* FeB-type titanium monosilicide [No. 62], (001) facet, 12.4 Å film: GGA-PBEsol work function φ 4.13 eV
* Al3PAs2 [No. 119]: RPBE (remark: doubtful) electron effective mass m* 0.33 m_0
* Mo2SSeTe2 [No. 156], Fe_Mo defect (next to 6 Te), 1 in 8: LAK M_tot per cell 2 μ_B, maximum spin magnetic moment on a single atom 2.746 μ_B
* TaWS4 [No. 187], Cl_S defect (next to 3 W), 1 in 16: optB88-vdW D(E) averaged from about 0.4 eV below to about 0.4 eV above EF 0.386 states/eV per atom
* cubic argentous oxide [No. 224], (111) facet, 5.6 Å film: HSE06 hybrid DFT calculated E_gap 1.58 eV; vs observed: bulk Ag2O (Pn-3m): band gap 1.2 eV (approximate value)
* CaP3 [C2/m]: TPSS D(E) averaged from about 0.4 eV below to about 0.4 eV above EF 0.043 states/eV per atom
* GaAl5N6 [No. 8], C_N defect (site 1 of 6), 5.56% C: DFT-LDA M_tot per cell 1 μ_B, maximum spin magnetic moment on a single atom 0.529 μ_B
* CaBr2, (001) film, about 11 Å thick: HSE06 hybrid DFT calculated E_gap 5.23 eV
* CoAl3 [No. 166], (11-20) facet, 5.6 Å film: r2SCAN meta-GGA D(E) averaged from about 0.2 eV below to about 0.2 eV above EF 0.499 states/eV per atom, electron spin polarization in an energy window around EF -18.69 %, maximum spin magnetic moment on a single atom 1.556 μ_B
* Ag4SO [No. 215]: GGA-PBE Voigt-Reuss-Hill Poisson ratio ν_VRH 0.488, polycrystalline P-wave velocity 3.107 km/s, polycrystalline transverse sound velocity 0.477 km/s, ΘD (elastic) 57.82 K
* Li6O2ClBr [No. 123], neutral Va_Br defect, 40-atom cell, from the pure elements: GGA-PBEsol formation energy E_f 4.01 eV
* B2NP [R3m], (11-20) surface, 8.7 Å film: optB88-vdW (remark: doubtful: it includes the strain energy of another functional's geometry) surface energy γ 0.61 J m-2
* WMo3S8 [No. 25], P_S defect (site 3 of 4), 1 in 16: optB88-vdW calculated maximum bandgap in the neighbourhood of the Fermi energy 0.440 eV, calculated HOMO-LUMO gap 0.000 eV
* hexagonal gallium mononitride, Sb_Ga defect, under +0.75% of biaxial strain in the (0001) plane, 1 in 18: r2SCAN meta-GGA (remark: doubtful: it includes the strain energy of another functional's geometry) substitution energy 4.74 eV
* La2AuCuSe4 [Pma2]: r²SCAN+D4 calculated E_gap 1.26 eV
* NiCuAl [Imm2]: DFT-LDA (remark: doubtful: it includes the strain energy of another functional's geometry) E_form -0.33 eV/atom
* HfSSe [No. 156]: PET-MAD-S 1.6+D3(BJ) (machine-learned potential) mean atomic volume 23.6 Å3/atom
* MoGeSi [No. 107], (100) facet, 8.2 Å film: GGA-PBEsol (remark: doubtful: it includes the strain energy of another functional's geometry) surface energy γ 2.52 J m-2
* KNiPS4 [No. 136], neutral Va_K defect, 28-atom cell: r2SCAN meta-GGA M_tot per cell 1 μ_B, maximum spin magnetic moment on a single atom 0.198 μ_B
* MgCd2PAs [No. 156], neutral Cd_i defect, 30-atom cell, from the pure elements: DFT-LDA (remark: doubtful: it includes the strain energy of another functional's geometry) formation energy E_f 1.52 eV
* wurtzite boron monophosphide, (11-20) facet, 4.7 Å film: RPBE (remark: doubtful: it includes the strain energy of another functional's geometry) surface energy γ 1.60 J m-2
* zincblende tin monocarbide [No. 216], (110) facet, 5.3 Å film, hydrogen-capped: GGA-PBE conduction band minimum below the vacuum level 2.22 eV
* fluorite-type lanthanum dihydride, neutral Va_H defect, 48-atom cell, H-rich: r2SCAN meta-GGA formation energy E_f 1.55 eV
* Cd3Ag3In2 [No. 69]: r²SCAN+D3(BJ)-ATM D(E) averaged from about 0.4 eV below to about 0.4 eV above EF 0.304 states/eV per atom, ΔH_mix relative to Ag3In (Pm-3m) and Cd3In (Pm-3m) 10.54 meV per atom